Q: What does r2SCAN meta-GGA give for Li2MgCl4 in R-3, #148?
A: The density is 1.64 g/cm³, the energy above competing phases is 51 meV/atom and the cohesive energy is 3.50 eV/atom.

Q: What does r²SCAN, for the best-conducting or the mean polarisation give for BaCu4As2 in R-3m, #166 (remark: above a zero of ε1 at 0.76 eV that is too damped to count)?
A: The energy of the lowest plasmon for the best-conducting or the mean polarisation is 12.84 eV.

Task: estimate the PBEsol, Reuss's bound at 300 K result for Zr5GeSb3 in P6_3/mcm, #193.
Answer: Reuss bulk modulus at 300 K by PBEsol 121.2 GPa

Q: What does a fit to the RPA's screening (on r²SCAN's bands) give for NaSr2SbO in P4/mmm, #123?
A: The inverse range of the screening is 1.17 Å⁻¹.

Q: What does HSE06 hybrid DFT give for K2S2O8 in P-1?
A: The calculated band gap is 6.77 eV.

Task: estimate the r2SCAN meta-GGA result for TlHS in I4/m.
Answer: electron effective mass 0.37 m_e

Task: estimate the r²SCAN+rVV10 result for Hf3Nb2Ge3C in P6_3/mcm, #193.
Answer: density 10.95 g/cm³, energy above competing phases -61 meV/atom, cohesive energy 6.83 eV/atom and states at Fermi level 0.13 per eV per atom

Task: estimate the DD-r²SCANH with spin-orbit coupling result for Sr2GaNbO6 in I4/mmm, #139.
Answer: excess of the least direct gap over the band gap by DD-r2SCANH 0.14 eV

Q: What does r2SCAN meta-GGA give for LuHfO3F in P2_1, #4?
A: The static dielectric constant is 15.4.

Q: What does DFT (PBEsol) give for inverse perovskite Sc3InN?
A: The formation energy is -1.23 eV/atom.

Q: What does r²SCAN+rVV10 give for KGeIF2 in P21/m?
A: The magnetic moment is 0.00 μB/atom.

Task: estimate the r²SCAN+rVV10 result for BaAl2Te4 in P4/nbm, #125.
Answer: density 4.73 g/cm³, energy above competing phases -70 meV/atom and cohesive energy 3.86 eV/atom

Q: What does r²SCAN+rVV10 give for Hg3Br2 in C2/m?
A: The electron effective mass is 0.47 m_e.

Q: What does HSE06 hybrid DFT give for Na2PdTeSe in Cmc2_1, #36?
A: The calculated band gap is 1.30 eV.

Q: What does optB86b-vdW give for Li7Cu4Cl3 in Cmmm, #65 (treated as non-magnetic)?
A: The volume is 15.5 Å³/atom.

Q: What does r2SCAN meta-GGA give for NaMoO2(AsO4) in Pca21?
A: The formation energy is -1.84 eV/atom.